DFT results

Q: What does B2GP-PLYP-D3(BJ)//ωB97X-D3(BJ) give for the gas-phase EI fragmentation OsF₆ + e⁻ → [OsF₅]⁺ + F + 2e⁻ (remark: not checked against measurements)?
A: The thermochemical reaction threshold ΔE(0 K) is 14.50 eV.

Task: estimate the r2SCAN-D4//ωB97X-D3(BJ) result for the gas-phase dissociative electron attachment e⁻ + NSi2H6 → SiH3N⁻ + SiH3 (parent molecule: disilylaminyl radical) (remark: not checked against measurements).
Answer: thermochemical reaction threshold ΔE(0 K) 2.31 eV

Q: What does CCSD(T)//ωB97X-D3(BJ) give for the electron-impact fragmentation of HCHO gas into the cation CH₂⁺ and the atomic anion O⁻ (remark: not checked against measurements)?
A: The thermochemical reaction threshold ΔE(0 K) is 16.56 eV.

Q: What does B2GP-PLYP-D3(BJ)//ωB97X-D3(BJ) give for the gas-phase dissociative electron attachment e⁻ + BMe3(AsH3) → BMe2(AsH3)⁻ (rearranged) + CH3 (remark: not checked against measurements)?
A: The thermochemical reaction threshold ΔE(0 K) is 0.51 eV.

Task: estimate the r2SCAN-D4//ωB97X-D3(BJ) result for the electron-impact fragmentation of TeBr₃ gas into the cation TeBr₂⁺ and the atomic anion Br⁻ (remark: not checked against measurements).
Answer: thermochemical reaction threshold ΔE(0 K) 6.51 eV

Task: estimate the PBE0-D3(BJ)//ωB97X-D3(BJ) result for the gas-phase dissociative ionization e⁻ + GaCl2(NMe2) → GaCl(NMe2) + Cl⁺ + 2 e⁻ (remark: not checked against measurements).
Answer: thermochemical reaction threshold ΔE(0 K) 17.27 eV

Task: estimate the PBE0-D3(BJ)//ωB97X-D3(BJ) result for the gas-phase EI fragmentation pathway HSO₂ + e⁻ → SO₂ + H⁺ + 2e⁻ (remark: not checked against measurements).
Answer: thermochemical reaction threshold ΔE(0 K) 14.58 eV

Task: estimate the CCSD(T)//ωB97X-D3(BJ) result for the gas-phase DEA reaction Si(SiH₃)Cl₃ + e⁻ → Si(SiH₃)Cl₂ + Cl⁻ (remark: not checked against measurements).
Answer: thermochemical reaction threshold ΔE(0 K) 1.08 eV

Q: What does PBE0-D3(BJ)//ωB97X-D3(BJ) give for the gas-phase dissociative ionization e⁻ + SnH(OMe)3 → SnH(OMe)2 + OCH3⁺ (rearranged) + 2 e⁻ (remark: not checked against measurements)?
A: The thermochemical reaction threshold ΔE(0 K) is 10.39 eV.

Q: What does r2SCAN-D4//ωB97X-D3(BJ) give for the electron-impact fragmentation of SiH₃Cl gas into the cation SiH₂Cl⁺ and the atomic anion H⁻ (remark: not checked against measurements)?
A: The thermochemical reaction threshold ΔE(0 K) is 11.06 eV.

Task: estimate the ωB97M-V//ωB97X-D3(BJ) result for the gas-phase DEA reaction InHF + e⁻ → InF + H⁻ (remark: not checked against measurements).
Answer: thermochemical reaction threshold ΔE(0 K) -0.05 eV

Task: estimate the r2SCAN-D4//ωB97X-D3(BJ) result for the gas-phase dissociative electron attachment e⁻ + Hf(iPr)(OMe)3 → Hf(iPr)(OMe)2 + OCH3⁻ (remark: not checked against measurements).
Answer: thermochemical reaction threshold ΔE(0 K) 3.79 eV

Task: estimate the PBE0-D3(BJ)//ωB97X-D3(BJ) result for the gas-phase dissociative ionization e⁻ + SO2F → SO2 + F⁺ + 2 e⁻ (remark: not checked against measurements).
Answer: thermochemical reaction threshold ΔE(0 K) 19.42 eV

Task: estimate the PBE0-D3(BJ)//ωB97X-D3(BJ) result for the gas-phase dissociative electron attachment e⁻ + InMe2(OSiMe3) → InMe(OSiMe3)⁻ + CH3 (remark: not checked against measurements).
Answer: thermochemical reaction threshold ΔE(0 K) 0.71 eV

Task: estimate the B2GP-PLYP-D3(BJ)//ωB97X-D3(BJ) result for the gas-phase dissociative ionization e⁻ + AuMe(C2H4) → Au(C2H4) + CH3⁺ + 2 e⁻ (remark: not checked against measurements).
Answer: thermochemical reaction threshold ΔE(0 K) 13.07 eV

Q: What does ωB97M-V//ωB97X-D3(BJ) give for the SbCl₂⁺ + NCO + 2e⁻ channel in electron ionization of gas-phase SbCl₂(NCO) (remark: not checked against measurements)?
A: The thermochemical reaction threshold ΔE(0 K) is 11.64 eV.

Q: What does ωB97M-V//ωB97X-D3(BJ) give for the gas-phase dissociative ionization e⁻ + Mo(CO)4(NMe3) → Mo(CO)4 + NMe3⁺ + 2 e⁻ (remark: not checked against measurements)?
A: The thermochemical reaction threshold ΔE(0 K) is 9.11 eV.

Q: What does r2SCAN-D4//ωB97X-D3(BJ) give for the electron-impact fragmentation of Te(OH)₂ gas into the positive ion Te(OH)⁺ and the negative ion OH⁻ (remark: not checked against measurements)?
A: The thermochemical reaction threshold ΔE(0 K) is 9.70 eV.

Task: estimate the r2SCAN-D4//ωB97X-D3(BJ) result for the gas-phase dissociative electron attachment e⁻ + Au(PF3) → Au + PF3⁻ (remark: not checked against measurements).
Answer: thermochemical reaction threshold ΔE(0 K) 1.32 eV

Q: What does B2GP-PLYP-D3(BJ)//ωB97X-D3(BJ) give for the gas-phase dissociative ionization e⁻ + GeH(SiH3) → Ge(SiH3)⁺ + H + 2 e⁻ (remark: not checked against measurements)?
A: The thermochemical reaction threshold ΔE(0 K) is 10.28 eV.

Task: estimate the B2GP-PLYP-D3(BJ)//ωB97X-D3(BJ) result for the gas-phase dissociative electron attachment e⁻ + NbI4 → NbI3⁻ + I (remark: not checked against measurements).
Answer: thermochemical reaction threshold ΔE(0 K) 0.74 eV

Q: What does CCSD(T)//ωB97X-D3(BJ) give for the ZnH⁺ + SiH₃ + 2e⁻ channel in electron ionization of gas-phase ZnH(SiH₃) (remark: not checked against measurements)?
A: The thermochemical reaction threshold ΔE(0 K) is 10.80 eV.

Task: estimate the PBE0-D3(BJ)//ωB97X-D3(BJ) result for the gas-phase EI fragmentation pathway RuBr₂ + e⁻ → RuBr + Br⁺ + 2e⁻ (remark: not checked against measurements; includes a large, rough spin-orbit shift).
Answer: thermochemical reaction threshold ΔE(0 K) 15.13 eV

Task: estimate the PBE0-D3(BJ)//ωB97X-D3(BJ) result for the gas-phase ion-pair formation e⁻ + TiCpCl → TiCp⁺ + Cl⁻ + e⁻ (remark: not checked against measurements).
Answer: thermochemical reaction threshold ΔE(0 K) 7.42 eV